Computed values

formula; space group; system; functional; remark; result
cassiterite (SnO₂); -; Zn incorporated on the Sn sublattice next to Zn incorporated on the Sn sublattice (Zn_Sn–Zn_Sn); r2SCAN; "the host may rearrange around Zn_Sn–Zn_Sn(-1); the host may rearrange around Zn_Sn–Zn_Sn(-2)"; (-/2-) charge transition level above the VBM 0.82 eV
Zr5C4N; R-3m; (10-11) surface, ending in half a plane of C over Zr and N; r2SCAN; -; electron work function 3.71 eV
Ba2HfS4; I4/mmm; (001) surface, ending in S over Ba, from the bulk band edges; r2SCAN+rVV10; -; ionization potential 4.62 eV
Ge1 Rh1 Sc1; P6̄2m; (101̄0) surface, Sc-terminated, with Ge beneath; r2SCAN; -; outward shift δz of outer Sc atoms with respect to mid-slab -0.17 Å